DFT results

PbCuY (#186), geometry optimized at the r²SCAN level | r2SCAN | ballistic conductance per area (across the (0001) plane) 0.0673 ×10¹⁵ S/m² | ballistic conductance per area (across the (10-10) plane) 0.109 ×10¹⁵ S/m² | ballistic conductance per area (across the (11-20) plane) 0.112 ×10¹⁵ S/m² | ballistic conductance per area (across the (10-11) plane) 0.102 ×10¹⁵ S/m²
polar orthorhombic Hf₀.₅Zr₀.₅O₂ (space group 29) with cation-site Ba at 6.25% and compensating O vacancies on 3.12% of the O sublattice, (111) film, -2% biaxial strain, one Hf₁₅Zr₁₅Ba₂O₆₂ SQS | PBEsol (remark: not checked against measurements) | mean static permittivity (at fixed strain) 25.6 | static permittivity normal to the film (at fixed strain) 29.2 | mean optical permittivity 5.27 | static permittivity along the long axis a (at fixed strain) 21.8 | static permittivity along b (at fixed strain) 23.9 | static permittivity along the polar axis c (at fixed strain) 31.1
reaction cyclo[CH(SiH₂)CHCHCHCH]* → cyclo[CH(SiH)CHCHCHCH]* + H* on Si-terminated NbSi₂(10-12) | harmonic transition-state theory on optB88-vdW//rev-vdW-DF2 (remark: the same calculation in rev-vdW-DF2 missed its lab check on barriers) | log10 of the forward rate constant in s⁻¹ (200 °C) 5.1 | log10 of the forward rate constant in s⁻¹ (300 °C) 6.6 | log10 of the forward rate constant in s⁻¹ (400 °C) 7.6 | log10 of the backward rate constant in s⁻¹ (300 °C, per site at unit coverages) 6.7
AlCpI2 adsorbed on Al/Rh-terminated RhAl(110) | rev-vdW-DF2 (remark: this method missed its lab check; some starts fell apart, so it may be short-lived) | adsorption energy (negative if bound) -3.17 eV | formation energy (against Al(s), CH4(g), HI(g) and H2(g)) 0.71 eV
clean Ru(0001), inhibitor layer of acetic acid (bound by AcOH → C2H3O2* + ½ H2), slab cell with a surface area of 1.57 nm² | r2SCAN+rVV10 (remark: this method missed its lab check on layers' densities and losses) | saturation coverage (until sites run out or further molecules gain over 1.2 eV less than the first) 7.6 molecules per nm²
alpha-Al₂O₃ (#167), complex of aluminum-site carbon and a native oxygen interstitial, charge state -3 | r2SCAN (remark: such values missed their lab check, which had only other elements) | initial-state Al 2p binding-energy shift from the perfect crystal (one atom 2.3 Å from the defect's centre) -1.92 eV | initial-state Al 2p binding-energy shift from the perfect crystal (one atom 2.4 Å from the defect's centre) -0.65 eV | initial-state Al 2p binding-energy shift from the perfect crystal (one atom 2.6 Å from the defect's centre) -0.93 eV | initial-state Al 2p binding-energy shift from the perfect crystal (one atom 2.9 Å from the defect's centre) -1.84 eV | initial-state Al 2p binding-energy shift from the perfect crystal (one atom 3.0 Å from the defect's centre) -0.86 eV
an isolated pair of neutral Cd and La atoms, lowest electronic state found, the interaction energy over the bare nuclei's repulsion | scalar-relativistic r2SCAN (remark: not checked against measurements) | screening function (0.35 Å apart) 0.0865 | screening function (0.4 Å apart) 0.0690 | screening function (0.45 Å apart) 0.0557 | screening function (0.5 Å apart) 0.0455 | screening function (0.6 Å apart) 0.0302 | screening function (0.7 Å apart) 0.0207
the gas-phase dissociation AlH2(OSiMe3)⁻ → AlH(OSiMe3)⁻ + H | ωB97M-V//ωB97X-D3(BJ) (remark: not checked against measurements) | dissociation energy at 0 K 2.46 eV
clean (110) surface of NiAl, surface Ni atom (bonded to 6 Al and 4 Ni, and to Si of the adsorbate; 0.1 Å below the adsorbate-free surface's top heavy atom) beside intact adsorbed SiH3, θ = 1.08 nm⁻² | r2SCAN+rVV10 | shortest bond length Ni-Al 2.42 Å | longest bond length Ni-Al 2.52 Å | shortest bond length Ni-Ni 2.76 Å | longest bond length Ni-Ni 2.94 Å | bond length Ni-Si (to the adsorbate) 2.27 Å
Mo₂C (#60), molybdenum-site tungsten, chemical potentials bounded by the elemental phases or spontaneous vacancy formation, competing compounds not considered | RPBE on r2SCAN geometries (remark: not checked against measurements) | solution energy (Mo-rich, W from bulk W) 0.12 eV | solution energy (C-rich, W from bulk W) -0.15 eV
single germanium vacancy near the boundary between SiO₂ and (001) Si₀.₇₅Ge₀.₂₅ pseudomorphically strained to silicon, at a depth of 7.7 Å in the Si₀.₇₅Ge₀.₂₅ from interface 1, with 1 Ge + 3 Si as nearest neighbors | HSE06 (remark: one site in one model) | net spin moment (charge state -1) 1 μB | shortest distance across the vacancy, Si-Si (charge state -1) 2.73 Å | largest Hirshfeld spin of one atom, on Si (charge state -1) 0.42 μB
clean Cu(111), C atom (bonded to 3 H and C) of intact adsorbed EtOH, θ = 1.14 nm⁻² | r2SCAN on r2SCAN+rVV10 geometries | Bader charge of C (ground state) -0.03 e